Simulation summary

low-cristobalite SiO<sub>2</sub>(101) carrying 4.9 single (Q³) SiOH groups per 100 Å², reaction O-H* + Si(OMe)4 + NH3 → O-Si(OMe)3* + MeOH + NH3 (first ligand exchange), 1.63 nm² cell / RPBE//r²SCAN+rVV10 (remark: r2SCAN+rVV10 missed its lab check on barriers; a lower path may exist) / reaction barrier with respect to the adsorbed initial state 0.87 eV / E(TS) − E(separated reactants) 0.61 eV / reverse barrier from the adsorbed products 0.90 eV / overall activation energy (maximum energy increase from any state to any later state, including desorption) 0.87 eV